DFT results

formula  case  theory  remark  result
AbA BcB-stacked Janus bilayer WSSe (S-W-Se/Se-W-S)  in-plane lattice strained +2% along both axes, site letters run upward, cations lowercase and anions uppercase  rev-vdW-DF2  not checked against measurements  Δφ (electrostatic potential in vacuum, above minus below) -47.4 mV; rigid-layer shear mode frequency 15.7 cm^-1; LB mode frequency (rigid-layer approximation) 27.0 cm^-1; VB splitting at K (top two bands) 59 meV; mean on-site electrostatic potential of the top layer with respect to that of the bottom layer -46.0 mV
bilayer GaSe-structure Ga2SSe in AbbA BccB stacking with S faces meeting at the interface (Se-Ga-Ga-S below, S-Ga-Ga-Se above)  stacking written from the bottom layer up, anion sites capitalized  rev-vdW-DF2  not checked against measurements  Δφ (electrostatic potential in vacuum, above minus below) -8.7 mV; rigid-layer shear mode frequency 15.3 cm^-1; LB mode frequency (rigid-layer approximation) 27.2 cm^-1; mean on-site electrostatic potential of the top layer with respect to that of the bottom layer -9.4 mV
bilayer of GaSe-type GaInS2 (S-Ga-In-S from the bottom) on GaSe midway between AbbA BaaB and AbbA CbbC stacking  stacking sequence read from the bottom up, capital letters denote anions, lattice-matched by strain  HSE06-D3(BJ) on r²SCAN+rVV10 geometries  not checked against measurements  Δφ (electrostatic potential in vacuum, above minus below) -399.5 mV
bilayer of CdI2-type ZnBr2 on HfSe2 in parallel AbC BcA stacking (sites lettered from the bottom)  stacking sequence read from the bottom up, capital letters denote anions, lattice-matched by strain  rev-vdW-DF2  not checked against measurements  Δφ (electrostatic potential in vacuum, above minus below) 49.4 mV; rigid-layer shear mode frequency 11.2 cm^-1; LB mode frequency (rigid-layer approximation) 27.4 cm^-1
bilayer of BiTeI (Te-Bi-I from the bottom) in AbC CbA stacking  stacking written from the bottom layer up, anion sites capitalized  optB86b-vdW  not checked against measurements  Δφ (electrostatic potential in vacuum, above minus below) -718.0 mV
bilayer of GaSe-type Ga2SSe (S-Ga-Ga-Se from the bottom) on PtSe2 in AbC BccB stacking  stacking sequence read from the bottom up, capital letters denote anions, lattice-matched by strain  rev-vdW-DF2  not checked against measurements  Δφ (electrostatic potential in vacuum, above minus below) 314.4 mV; rigid-layer shear mode frequency 13.0 cm^-1; LB mode frequency (rigid-layer approximation) 26.5 cm^-1
bilayer of HfSSe (S-Hf-Se from the bottom) on GaSe midway between AbbA BcA and AbbA CaB stacking  stacking sequence read from the bottom up, capital letters denote anions, lattice-matched by strain  HSE06-D3(BJ) on r²SCAN+rVV10 geometries  not checked against measurements  Δφ (electrostatic potential in vacuum, above minus below) -53.7 mV
a bilayer of HfSSe (S-Hf-Se from the bottom) on HfSSe (Se-Hf-S from the bottom) in AcB CaB stacking  sites lettered from the bottom, anions in capitals  HSE06-D3(BJ) on r²SCAN+rVV10 geometries  not checked against measurements  Δφ (electrostatic potential in vacuum, above minus below) -6.6 mV
a bilayer of PtSSe (Se-Pt-S from the bottom) on ZrS2 in AbC AcB stacking  sites lettered from the bottom, anions in capitals, strained to a common lattice  rev-vdW-DF2  not checked against measurements  Δφ (electrostatic potential in vacuum, above minus below) -660.3 mV; rigid-layer shear mode frequency 17.4 cm^-1; LB mode frequency (rigid-layer approximation) 35.5 cm^-1
HfSSe(S-Hf-Se)/ZrS2 in AbC CbA stacking, HfSSe on top and its atoms listed from the bottom  stacking sequence read from the bottom up, capital letters denote anions, lattice-matched by strain  rev-vdW-DF2  not checked against measurements  Δφ (electrostatic potential in vacuum, above minus below) 26.9 mV
bilayer of GaSe-type In2SeTe (Se-In-In-Te from the bottom) in AbbA AbbA stacking  stacking written from the bottom layer up, anion sites capitalized  rev-vdW-DF2  not checked against measurements  Δφ (electrostatic potential in vacuum, above minus below) 597.2 mV
AbC/BcA-stacked HfSSe over SnS2 (S, Hf and Se planes from the bottom up)  stacking sequence read from the bottom up, capital letters denote anions, lattice-matched by strain  HSE06-D3(BJ) on r²SCAN+rVV10 geometries  not checked against measurements  Δφ (electrostatic potential in vacuum, above minus below) 12.0 mV
bilayer of PtSSe (S-Pt-Se from the bottom) in AbC AbC stacking  stacking written from the bottom layer up, anion sites capitalized  HSE06-D3(BJ) on r²SCAN+rVV10 geometries  not checked against measurements  Δφ (electrostatic potential in vacuum, above minus below) 1358.1 mV
a bilayer of ZrSSe (Se-Zr-S from the bottom) on PtSe2 midway between AbC AbC and AbC BcA stacking  sites lettered from the bottom, anions in capitals, strained to a common lattice  rev-vdW-DF2  not checked against measurements  Δφ (electrostatic potential in vacuum, above minus below) -19.8 mV
boron phosphide layer on MoSSe (S bottom, Mo middle, Se top) in AbA Ac stacking  stacking sequence read from the bottom up, capital letters denote anions, lattice-matched by strain  rev-vdW-DF2  not checked against measurements  Δφ (electrostatic potential in vacuum, above minus below) 874.0 mV
antiparallel bilayer of H-WTe2 on HfS2 in AbC AcA stacking  stacking sequence read from the bottom up, capital letters denote anions, lattice-matched by strain  HSE06-D3(BJ) on r²SCAN+rVV10 geometries  not checked against measurements; rough, as the gap is nearly or fully closed  Δφ (electrostatic potential in vacuum, above minus below) 42.6 mV
a bilayer of WSiGeN4 (N-Si-N-W-N-Ge-N from the bottom) on MoSi2N4 midway between AbBcBbA BcCaCcB and AbBcBbA CaAbAaC stacking  sites lettered from the bottom, anions in capitals, strained to a common lattice  HSE06-D3(BJ) on r²SCAN+rVV10 geometries  not checked against measurements  Δφ (electrostatic potential in vacuum, above minus below) -562.5 mV
PtSSe(S-Pt-Se)/HfS2 in AbC CbA stacking, PtSSe on top and its atoms listed from the bottom  stacking sequence read from the bottom up, capital letters denote anions, lattice-matched by strain  HSE06-D3(BJ) on r²SCAN+rVV10 geometries  not checked against measurements  Δφ (electrostatic potential in vacuum, above minus below) 834.1 mV
bilayer of GaSe-type GaInSe2 (Se-Ga-In-Se from the bottom) in AbbA CbbC stacking  stacking written from the bottom layer up, anion sites capitalized  rev-vdW-DF2  not checked against measurements  Δφ (electrostatic potential in vacuum, above minus below) -384.3 mV; rigid-layer shear mode frequency 13.8 cm^-1; LB mode frequency (rigid-layer approximation) 22.7 cm^-1
bilayer of H-MoSeTe (Se-Mo-Te from the bottom) in AbA BaB stacking  stacking written from the bottom layer up, anion sites capitalized  rev-vdW-DF2  not checked against measurements  Δφ (electrostatic potential in vacuum, above minus below) 1288.8 mV; rigid-layer shear mode frequency 17.7 cm^-1; LB mode frequency (rigid-layer approximation) 29.0 cm^-1
an antiparallel bilayer of MgBr2 on SnSe2 in AbC CbA stacking  sites lettered from the bottom, anions in capitals, strained to a common lattice  optB86b-vdW  not checked against measurements  Δφ (electrostatic potential in vacuum, above minus below) 68.5 mV
bilayer of SnSSe (S-Sn-Se from the bottom) on SnSe2 in AbC BaC stacking  stacking sequence read from the bottom up, capital letters denote anions, lattice-matched by strain  optB86b-vdW  not checked against measurements  Δφ (electrostatic potential in vacuum, above minus below) 157.0 mV; rigid-layer shear mode frequency 19.7 cm^-1; LB mode frequency (rigid-layer approximation) 27.6 cm^-1
5L MoSe2 (AbA BcB AbA CaC AbA)  stacking written from the bottom layer up, anion sites capitalized  HSE06-D3(BJ) on r²SCAN+rVV10 geometries  not checked against measurements  Δφ (electrostatic potential in vacuum, above minus below) 1.3 mV; vertical electric polarisation P_2D (upwards taken as positive) 0.012 pC/m
parallel bilayer of MgBr2 on HfSe2 in AbC CaB stacking  stacking sequence read from the bottom up, capital letters denote anions, lattice-matched by strain  rev-vdW-DF2  not checked against measurements  Δφ (electrostatic potential in vacuum, above minus below) 111.5 mV